Simulation summary

| formula | system | method | remark | thermodynamic energy threshold E_thr at 0 K [eV] |
|---|---|---|---|---|
| OH⁻ formation from NbO(OH) by gas-phase DEA with loss of neutral NbO | - | B2GP-PLYP-D3(BJ)//ωB97X-D3(BJ) | not checked against measurements | 2.95 |
| the gas-phase dissociative ionization e⁻ + Te(SMe)2 → Te(SMe) + SMe⁺ + 2 e⁻ | - | ωB97M-V//ωB97X-D3(BJ) | not checked against measurements | 11.29 |
| gas-phase dissociative ionization e⁻ + In(OiPr) → In⁺ + OiPr + 2 e⁻ | - | PBE0-D3(BJ)//ωB97X-D3(BJ) | not checked against measurements | 9.15 |
| the gas-phase dissociative ionization e⁻ + P(NMe2)2 → P(NMe2)⁺ + NMe2 + 2 e⁻ | - | ωB97M-V//ωB97X-D3(BJ) | not checked against measurements | 9.60 |
| reaction TaF3(g) + e⁻ → TaF2⁺(g) + F⁻(g) + e⁻ | - | PBE0-D3(BJ)//ωB97X-D3(BJ) | not checked against measurements | 11.20 |
| gas-phase dissociative ionization e⁻ + SiMe2(vinyl) → SiMe2 + C2H3⁺ + 2 e⁻ | - | PBE0-D3(BJ)//ωB97X-D3(BJ) | not checked against measurements | 11.96 |
| gas-phase dissociative electron attachment e⁻ + SiHMe3 → SiHMe2⁻ + CH3 | - | B2GP-PLYP-D3(BJ)//ωB97X-D3(BJ) | not checked against measurements | 2.96 |
| the gas-phase dissociative electron attachment e⁻ + SnCl4(NHMe2) → SnCl4⁻ + HNMe2 | - | ωB97M-V//ωB97X-D3(BJ) | not checked against measurements | -1.59 |
| gas-phase ion-pair formation e⁻ + SiMe3(acac) → SiMe2(acac)⁺ + CH3⁻ + e⁻ | acac: acetylacetonato | ωB97M-V//ωB97X-D3(BJ) | not checked against measurements | 7.21 |
| gas-phase reaction e + YCl3(OH2) → YCl2(OH2) + Cl⁺ + 2e | - | ωB97M-V//ωB97X-D3(BJ) | not checked against measurements | 18.63 |
| the gas-phase ion-pair formation e⁻ + GeHBr2 → GeBr2⁺ + H⁻ + e⁻ | - | CCSD(T)//ωB97X-D3(BJ) | not checked against measurements | 10.30 |
| the gas-phase dissociative ionization e⁻ + PHBr2 → PHBr⁺ + Br + 2 e⁻ | - | B2GP-PLYP-D3(BJ)//ωB97X-D3(BJ) | not checked against measurements | 11.52 |